According to rigid-ion Morse (force field), cubic cuprous oxide (Pn-3m, No. 224) (uniaxial [111] strain of +1.5%) has a strain-induced change in total energy of 0.487 meV/atom and a tension-positive uniaxial stress of 0.791 GPa.
According to PBEsol, rhombohedral ordered Ga0.5Al1.5O3 (R3, No. 146) ([11-20]–[0001] shear strain: +3.6%) has a strain-induced change in total energy of 4.356 meV/atom and a shearing stress (τ) of 4.372 GPa.
At the LDA level, rhombohedral ScSb3Se4Te2 (R3m, No. 160) ((0001) plane strained biaxially by -0.5%) shows a strain-induced change in total energy of 0.408 meV/atom and a ⟨σ∥⟩ (tension positive) of -0.490 GPa.
At the PBE+D3(BJ) level, trigonal ordered MoSe1.5Te0.5 (P3m1, No. 156) ((0001) plane strained biaxially by -2.25%) shows a strain-induced change in total energy of 14.42 meV/atom and a ⟨σ∥⟩ (tension positive) of -5.011 GPa.
According to SevenNet-l3i5+D3(BJ) (machine-learned potential), HfTi3O8 (Cmmm) (-3% biaxial strain in the (100) plane) has a strain-induced change in total energy of 36.64 meV/atom and a ⟨σ∥⟩ (tension positive) of -18.51 GPa.
At the r2SCAN+D3(BJ) level, Janus SnSSe (P3m1) (-0.5% biaxial strain in the (0001) plane) shows a strain-induced change in total energy of 0.594 meV/atom and a ⟨σ∥⟩ (tension positive) of -0.753 GPa.
According to PBE+D3(BJ), beta-GaSe (P63/mmc) (-2.25% biaxial strain in the (0001) plane) has a strain-induced change in total energy of 9.731 meV/atom and a ⟨σ∥⟩ (tension positive) of -2.761 GPa.
According to PBEsol, monoclinic TiGeO4 (P21/c, No. 14) (uniaxial [100] strain of -3%) has a strain-induced change in total energy of 6.683 meV/atom and a tension-positive uniaxial stress of -6.863 GPa.
According to AM05, monoclinic SnGeSi10 (Cm, No. 8) ((100) plane strained biaxially by -3%) has a strain-induced change in total energy of 24.86 meV/atom and a ⟨σ∥⟩ (tension positive) of -6.404 GPa.
At the MACE-MPA-0 (machine-learned potential) level, rhombohedral manganese sulfide (R-3m, No. 166) (uniaxial [0001] strain of -0.8%) shows a strain-induced change in total energy of 0.253 meV/atom and a tension-positive uniaxial stress of -0.606 GPa.
At the GFN1-xTB (tight binding) level, monoclinic InGa3P3As (Cm, No. 8) ((001) plane strained biaxially by -1%) shows a strain-induced change in total energy of 1.679 meV/atom and a ⟨σ∥⟩ (tension positive) of -1.172 GPa.
According to PBEsol, wurtzite gallium antimonide ((0001)-plane biaxial strain: +1%, cell clamped out of plane) has a strain-induced change in total energy of 1.974 meV/atom and a ⟨σ∥⟩ (tension positive) of 1.188 GPa.
According to PET-OMat-S (machine-learned potential), monoclinic indium gallium aluminum nitride In2Ga3Al3N8 (Pm, No. 6) ((001) plane strained biaxially by -1%) has a strain-induced change in total energy of 2.715 meV/atom and a ⟨σ∥⟩ (tension positive) of -3.585 GPa.
According to vdW-DF-cx, orthorhombic rubidium nickel sulfide Rb2Ni3S4 (Fmmm, No. 69) (uniaxial [010] strain of -2.25%) has a strain-induced change in total energy of 2.241 meV/atom and a tension-positive uniaxial stress of -1.558 GPa.
At the PBEsol level, CuAu-ordered In0.5Ga0.5Sb ((001) plane strained biaxially by -1%) shows a strain-induced change in total energy of 1.448 meV/atom and a ⟨σ∥⟩ (tension positive) of -0.718 GPa.
According to rigid-ion Morse (force field), trigonal ordered Mg0.5Zn0.5O (P3m1, No. 156) (uniaxial [11-20] strain of -1.5%) has a strain-induced change in total energy of 0.779 meV/atom and a tension-positive uniaxial stress of -1.430 GPa.
At the PBE level, tetragonal ordered Hf0.5Zr0.5O2 (P-4m2, No. 115) ((001) plane strained biaxially by +2.4%) shows a strain-induced change in total energy of 20.96 meV/atom and a ⟨σ∥⟩ (tension positive) of 12.05 GPa.
According to SevenNet-0+D3(BJ) (machine-learned potential), LiScS2 (P3m1) (-1% biaxial strain in the (0001) plane) has a strain-induced change in total energy of 0.936 meV/atom and a ⟨σ∥⟩ (tension positive) of -0.745 GPa.
According to rigid-ion Morse (force field), Mg2Zn3O5 (C2/m) (+3% shear strain between [010] and [100]) has a strain-induced change in total energy of 3.004 meV/atom and a shearing stress (τ) of 3.473 GPa.
At the Tersoff (force field) level, rhombohedral ordered Ge0.9Si0.1 (R3m, No. 160) ((0001)-plane biaxial strain: -3.6%, cell clamped out of plane) shows a strain-induced change in total energy of 39.49 meV/atom and a ⟨σ∥⟩ (tension positive) of -8.483 GPa.
According to PBEsol, InGaO3 (R3c) (+2% biaxial strain in the (10-10) plane, other dimensions held) has a strain-induced change in total energy of 9.370 meV/atom and a ⟨σ∥⟩ (tension positive) of 6.932 GPa.
At the PBE level, LiGeNbO5 (Pnma) (-1.5% uniaxial strain along [100]) shows a strain-induced change in total energy of 1.099 meV/atom and a tension-positive uniaxial stress of -1.691 GPa.
At the PBEsol level, trigonal Sn2SiGe3 (P3m1, No. 156) ((0001) plane strained biaxially by +0.75%) shows a strain-induced change in total energy of 1.066 meV/atom and a ⟨σ∥⟩ (tension positive) of 1.010 GPa.
According to PBE, monoclinic ordered SnS1.25Se0.75 (Cm, No. 8) ((001) plane strained biaxially by -1.5%) has a strain-induced change in total energy of 3.124 meV/atom and a ⟨σ∥⟩ (tension positive) of -1.316 GPa.
According to PBEsol, tetragonal lithium lanthanum vanadium oxide LiLaV2O7 (I-4m2, No. 119) (+3% uniaxial deformation along [110], cell otherwise fixed) has a strain-induced change in total energy of 7.492 meV/atom and a tension-positive uniaxial stress of 7.038 GPa.
At the PBEsol level, Zr3HfO8 (P-4m2) (+2.25% biaxial strain in the (001) plane, other dimensions held) shows a strain-induced change in total energy of 19.30 meV/atom and a ⟨σ∥⟩ (tension positive) of 12.43 GPa.
According to MACE-MPA-0+D3(BJ) (machine-learned potential), monoclinic aluminum chloride (C2/m, No. 12) ((001) plane strained biaxially by -0.75%) has a strain-induced change in total energy of 0.717 meV/atom and a ⟨σ∥⟩ (tension positive) of -0.675 GPa.
At the MACE-MPA-0+D3(BJ) (machine-learned potential) level, tellurium-I (uniaxial [1-100] strain of +1.2%) (remark: doubtful: it relaxed to a cell whose proportions differ from the given one's by over 8%) shows a strain-induced change in total energy of 0.278 meV/atom and a tension-positive uniaxial stress of 0.233 GPa.
According to rigid-ion Morse (force field), monoclinic magnesium zinc oxide MgZn5O6 (Cm, No. 8) (uniaxial [100] strain of -1%) has a strain-induced change in total energy of 0.341 meV/atom and a tension-positive uniaxial stress of -0.929 GPa.
At the GFN1-xTB (tight binding) level, rhombohedral ordered CoGe0.25Si0.75 (R3, No. 146) ((0001) plane strained biaxially by +2%) shows a strain-induced change in total energy of 7.170 meV/atom and a ⟨σ∥⟩ (tension positive) of 4.670 GPa.
At the PBE level, triclinic tantalum vanadium niobium oxide TaVNb2O10 (P1, No. 1) ((010) plane strained biaxially by -1.5%) shows a strain-induced change in total energy of 4.289 meV/atom and a ⟨σ∥⟩ (tension positive) of -3.149 GPa.
At the PBE level, orthorhombic thallium tantalum oxide TlTaO4 (Cmc21, No. 36) ((001) plane strained biaxially by -1.6%) shows a strain-induced change in total energy of 5.980 meV/atom and a ⟨σ∥⟩ (tension positive) of -4.002 GPa.